DFT results

Crystal; Space group; Case; Functional; Remark; Result; observed
Ga5AlN3As3; Cm; on the lattice of Ga5AlN3P3; PBEsol; -; "mean distance to the nearest neighbour 2.066 Å; mean distance from the As site to its 4 nearest neighbours 2.338 Å"; -
NiPt3Se4; Fmmm; -; SCAN; -; density of states within about 0.2 eV of the Fermi level 0.227 states/eV per atom; -
LaInAl2O6; R32; -; r²SCAN; -; electron effective mass 0.38 electron masses; -
HgSnS₂; Amm2; lattice fixed to that of PbSnS₂; HSE06; -; calculated band gap 0.00 eV; -
Mg₃Al₂O₆; R3m; -; r²SCAN; -; "elastic constant C13 98.91 GPa; elastic constant C33 296.6 GPa; elastic constant C44 57.78 GPa; Poisson's ratio (Hill average) 0.341; longitudinal speed of sound in a polycrystal 8.762 km/s; transverse speed of sound in a polycrystal 4.305 km/s"; -
YNbSe4; C2/c; -; HSE06; -; calculated band gap 0.37 eV; -
Sn2SiGe2; Cm; -; PBEsol; -; calculated band gap 0.00 eV; -
BaLiPt; P4/nmm; -; PBEsol; doubtful; density of states within about 0.2 eV of the Fermi level 0.479 states/eV per atom; -
Zr2ZnC; P63/mmc; -; r²SCAN; -; calculated band gap 0.00 eV; -
Cr2NiAu; P4/mmm; -; SCAN+rVV10; -; "density of states within about 0.4 eV of the Fermi level 0.911 states/eV per atom; spin polarisation near the Fermi level -10.35 %; largest spin moment on one atom 2.979 μB"; -
Mg₃RuPd₂InGe₂; Amm2; -; r²SCAN; -; "lattice constant a 3.231 Å; lattice constant b 12.65 Å; lattice constant c 7.410 Å; density 7.090 g/cm³; mean distance to the nearest neighbour 2.635 Å"; -
wurtzite MgTe; P63mc; -; r²SCAN; without LO-TO splitting; highest zone-center phonon 263 cm⁻¹; -
C₄Br₄S₃; P1̄; under biaxial strain of +1.5% in the (010) plane; LDA; -; electron effective mass 1.77 electron masses; -
CrRu5Si4; P4/mmm; -; PBEsol; not the ground state; elastic Debye temperature 534.4 K; -
Cr₂MoVN₄; P6̄m2; under biaxial strain of -1.5% in the (0001) plane; r²SCAN+rVV10; -; "density of states within about 0.2 eV of the Fermi level 0.446 states/eV per atom; energy relative to the unstrained cell 9.014 meV/atom; mean in-plane stress, positive in tension -11.64 GPa"; -
CaWO₄ (calcium wolframate); I4₁/a; -; r²SCAN; -; "onset of strong absorption (10 per μm) 4.924 eV; reflectance at 589 nm 12.91 %; refractive index at 589 nm 2.122; extinction coefficient at 589 nm 0.000; refractive index at 193 nm 2.043; extinction coefficient at 193 nm 0.784"; refractive index 1.92 (tetragonal, anisotropic)